## Na₁₅SnGe₈P (Cmcm)
r²SCAN results
nearest-neighbour spacing d(Ge–Ge): 2.52 Å
first-neighbor distance r(Na–P): 2.86 Å
nearest-neighbour spacing d(Na–Na): 2.90 Å
first-neighbor distance r(Na–Ge): 3.00 Å
first-neighbor distance r(Na–Sn): 3.22 Å

## BaAtCl (Pnma)
r²SCAN+rVV10 results
principal EFG component V_zz at the Ba site: 1.85 ×10²¹ V/m²
η of the EFG at Ba: 0.14
Ba quadrupolar coupling magnitude: 10.5 MHz
position of the highest-frequency peak in the barium NQR spectrum: 5.29 MHz
principal EFG component V_zz at the At site: -15.5 ×10²¹ V/m²
η of the EFG at At: 0.03

## Sc₆As₅Te (C2/m)
r²SCAN results
interband ε_2 averaged over 800–2500 nm: 4.9

## Na₂La₂PaSe₆ (C2/m)
r²SCAN+rVV10 shifted to the HSE06 gap results
static index of refraction (electronic only): 2.28
electronic contribution to the dielectric constant: 5.21
n(589 nm): 2.54
Δn (long-wavelength limit): 0.184
refractive-index anisotropy at 589 nm: 0.377
direct absorption edge (α = 1 μm⁻¹): 2.11 eV

## CsTlCaCl₆ (P312)
r²SCAN+rVV10 results
in-plane electron effective mass m*_ab: 1.5 m0
m_e* along c: 1.6 m0

## SrIn₃ (P6₃/mmc)
r²SCAN results
plasma energy ħω_p: 5.17 eV
Fermi velocity v_F (rms): 6.98 ×10⁵ m/s
resistivity–mean free path product (ρλ): 14.1 ×10⁻¹⁶ Ω m²
minimum plasma energy ħω_p: 4.51 eV
highest plasma frequency ω_p in any direction: 6.28 eV
resistivity scaling figure of merit ρλ for the best axis: 10.1 ×10⁻¹⁶ Ω m²

## Cu₃TeS (P2₁/m)
r²SCAN+rVV10 results
cell volume per atom: 18 Å3/atom

## Ca₃Mg (P4/mmm)
r²SCAN results
volume-normalised absorption cross-section of a small spherical particle in water over 400–700 nm: 58 μm²/μm³
volume-normalised absorption cross-section of a small spherical particle in water over 700–1350 nm: 5.1 μm²/μm³

## LiSr4Mo3O12 (Im-3m)
r²SCAN+U shifted to the HSE06 gap results
static index of refraction (electronic only): 2.37
electronic contribution to the dielectric constant: 5.64
n(589 nm): 2.88
direct absorption edge (α = 1 μm⁻¹): 2.29 eV
theoretical E_onset − E_g: 0.74 eV
direct absorption edge (α = 10 μm⁻¹): 2.34 eV

## Mg₃Pd₂AuGa₃ (P6̄2m)
r²SCAN results
L*: 87
CIELAB a*: 0.00
b*: 16
C* value in CIELAB color space: 16

## La₂Ni₄CuB₄ (C2/m)
r²SCAN results
unscreened Drude plasma frequency ħω_p: 2.36 eV
minimum Drude plasma frequency over polarization directions: 2.06 eV
lowest volume plasmon energy E_p: 14.59 eV
solar absorptance at zero transmittance: 48 %
luminous transmittance T_lum for a 10 nm thin film: 26 %
width of the energy range where the principal components of Re ε differ in sign: 0.00 eV

## CuIn₂PS₂ (I4̄m2)
r²SCAN results
m* of holes parallel to the (001) plane: 0.87 m0
m*_h,∥c: 0.93 m0

## PbTe₃ (I4/mmm)
r²SCAN+rVV10 results
principal EFG component V_zz at the Pb site: -20.2 ×10²¹ V/m²
η of the EFG at Pb: 0.00

## YScW₂C₃ (Cm)
r²SCAN results
cell volume per atom: 14 Å3/atom

## SrYBO₄ (P2₁/m)
r²SCAN results
Y 4d orbital occupancy per atom: 1.2
DOS-weighted average of E − E_VBM over occupied Y 4d states: -2.54 eV
B 2p orbital occupancy per atom: 0.9
DOS-weighted average of E − E_VBM over occupied B 2p states: -4.34 eV
O 2p orbital occupancy per atom: 5.0
DOS-weighted average of E − E_VBM over occupied O 2p states: -2.14 eV

## C14H20Cl4N2O4U (P-1)
r²SCAN+rVV10 results
convex hull distance ΔE_hull: 180 meV atom⁻¹
E_coh: 4.67 eV/atom
crystal density: 2.24 g/cm³
formation energy with SOC: -0.519 eV/atom

## CsNaTe (P4/nmm)
r²SCAN+rVV10 results
ratio of bulk modulus to shear modulus: 2.35
P-wave velocity V_P: 2.63 km/s
shear wave velocity: 1.37 km/s
average sound velocity: 1.53 km/s
θ_Debye: 134 K
minimum lattice thermal conductivity κ_min: 0.26 W/(m K)

## Ag₃ZnGa₁₂ (P4/mmm)
r²SCAN results
electronic DOS at the Fermi energy: 0.36 per eV per atom

## ScPdGe (P6̄m2)
r²SCAN results
principal EFG component V_zz at the Sc site: -0.16 ×10²¹ V/m²
η of the EFG at Sc: 0.00
Sc quadrupolar coupling magnitude: 0.831 MHz
position of the highest-frequency peak in the scandium NQR spectrum: 0.178 MHz
principal EFG component V_zz at the Pd site: 11.7 ×10²¹ V/m²
η of the EFG at Pd: 0.00

## C₈H₅Br₃FNO (P1̄)
r²SCAN+rVV10 results
conduction-band density-of-states effective mass: 5.4 m0
conduction-band effective DOS at room temperature: 3.2e+20 cm^-3
gap to the next-higher conduction band: 0.14 eV
hole effective mass: 7.8 m0
valence-band density-of-states effective mass: 6.4 m0
effective valence band density of states (300 K): 4.1e+20 cm^-3

## MgAl5 (Amm2)
r²SCAN results
interband part of Im ε(ω) at a photon energy of 0.5 eV: 175
interband part of Im ε(ω) at a photon energy of 0.75 eV: 120
interband part of Im ε(ω) at a photon energy of 1 eV: 115
interband part of Im ε(ω) at a photon energy of 1.25 eV: 60
interband part of Im ε(ω) at a photon energy of 1.5 eV: 36
interband part of Im ε(ω) at a photon energy of 2 eV: 16

## Mg₃Ta₂Al₁₈ (Fd3̄m)
r²SCAN results
interband part of Im ε(ω) at a photon energy of 3 eV: 22
interband part of Im ε(ω) at a photon energy of 5 eV: 6.2

## DyHoCBr₂ (P3m1)
r²SCAN+rVV10 results
remark: 4f levels left out
convex hull distance ΔE_hull: 0.0 meV atom⁻¹
crystal density: 7.11 g/cm³

## EuLu₂Se₄ (Pnma)
r²SCAN+rVV10 results
first-neighbor distance r(Lu–Se): 2.74 Å
first-neighbor distance r(Eu–Se): 3.12 Å